DFT results

## gas-phase reaction Fe(CO)4(py) → Fe(CO)4 + pyridine, py: pyridine
PBE0-D3(BJ) results
Fe-N bond length to the leaving ligand in the reactant: 2.042 Å
cumulative Wiberg-Mayer bond order of the leaving ligand to the remaining fragment: 0.32
relaxed force constant of the dissociating bond: 142 N/m
Bader charge of the leaving ligand in the reactant: 0.13 e
vertical electronic dissociation energy (unrelaxed fragments): 191 kJ/mol

## GaP, gallium vacancy (VGa), most favourable atomic arrangement for each defect charge
DD-r2SCAN results
remark: not checked against measurements
trace of the relaxation volume tensor for q = -3, EF at the VBM: -10.9 Å³
relaxation volume in charge state -3 with the Fermi level at the conduction band minimum: -2.3 Å³
strain derivative of the defect formation energy, dE_f/dε, for biaxial tension in the (001) plane, q = -3, EF at the VBM: 70 meV/%
strain derivative of the defect formation energy under uniaxial tension along [110], charge state -3, Fermi level at the VBM: 35 meV/%

## polar orthorhombic ZrO₂ (space group 29) with cation-site Lu at 18.8% and compensating O vacancies on 4.69% of the O sublattice, fully relaxed, one Zr₂₆Lu₆O₆₁ special quasirandom structure (SQS), single-domain, x_1 along the long axis and x_3 along P, with P referenced to fluorite
PBEsol results
remark: not checked against measurements; the polar phase is strongly distorted
elastic stiffness constant C11: 307 GPa
elastic stiffness constant C22: 377 GPa
elastic stiffness constant C33: 353 GPa
elastic stiffness constant C23: 127 GPa
elastic stiffness constant C13: 86 GPa
elastic stiffness constant C12: 129 GPa

## Pd₃Bi (space group Pmma, no. 51), r2SCAN-relaxed structure, c < b < a
HSE06 + Boltzmann transport with a constant mean free path results
remark: the same calculation in r2SCAN missed its lab check; a component's sign depends on the scattering that is assumed
ordinary Hall coefficient for B ∥ a and ωcτ ≪ 1 at 295 K (RH < 0 for electrons): 0.792 ×10⁻¹⁰ m³/C
low-field ordinary Hall constant at 295 K for a field applied along the b direction (positive if hole-like): -2.88 ×10⁻¹⁰ m³/C
weak-field ordinary Hall constant at 295 K for a c-axis field (positive if hole-like): 0.739 ×10⁻¹⁰ m³/C
direction-averaged ordinary low-field Hall coefficient RH at 295 K (negative for electrons): -0.449 ×10⁻¹⁰ m³/C

## MgPt₅P (space group P4/mmm, no. 123), after r2SCAN structural relaxation
LAK + Boltzmann transport with a constant mean free path results
remark: the same calculation in r2SCAN missed its lab check
nH(295 K) from the magnitude of the mean Hall coefficient: 1.47 ×10²² cm⁻³
μH/λ at 295 K (mean free path λ in nm): 2.79 cm²/Vs

## rearranged form of α-cristobalite SiO2(101) with NH2, after replacing 2.5 NH2 per nm² by Cl, reaction NH2(surface) + 1/2 Cl2(g) → Cl(surface) + 1/2 N2(g) + H2(g), surface area of 1.63 nm² per cell
HSE06//r2SCAN+rVV10 results
remark: not checked against measurements; the surface is metastable, as it has a lower form
cumulative average reaction energy up to this coverage, starting from zero: -0.16 eV

## RbAu₄In₆ (space group P-6m2, no. 187), after r2SCAN structural relaxation
LAK + Boltzmann transport with a constant mean free path results
remark: the same calculation in r2SCAN missed its lab check
ordinary Hall coefficient for B ∥ a and ωcτ ≪ 1 at 295 K (RH < 0 for electrons): 2.14 ×10⁻¹⁰ m³/C
weak-field ordinary Hall constant at 295 K for a c-axis field (positive if hole-like): 6.30 ×10⁻¹⁰ m³/C
direction-averaged ordinary low-field Hall coefficient RH at 295 K (negative for electrons): 3.52 ×10⁻¹⁰ m³/C

## reaction NiCp2* → Ni(Cp)* + (Cp)* on Ni/Si-terminated NiSi(111)
r2SCAN+rVV10//rev-vdW-DF2 results
remark: this method puts whole depositions too far uphill
reaction energy relative to isolated adsorbed species, without coadsorbate interactions: -2.93 eV